Cd$_2$Hg$_2$ZnS$_5$ (space group Imm2) / LAK (remark: doubtful: it includes the strain energy of another functional's geometry) / formation energy from the elements -0.60 eV per atom
Fe$_2$IrZn (space group P4/mmm) / r2SCAN meta-GGA (remark: without LO-TO splitting) / highest-frequency Γ mode without LO–TO splitting 270 1/cm
PbSi$_7$ (space group Cmm2) / DFT-LDA (remark: doubtful: it includes the strain energy of another functional's geometry) / formation energy from the elements 0.24 eV per atom
HfTaPt4 (space group Pmmm) / rev-vdW-DF2 / mean density of states in a window of roughly ±0.2 eV centred on E$_F$ 0.306 states/eV per atom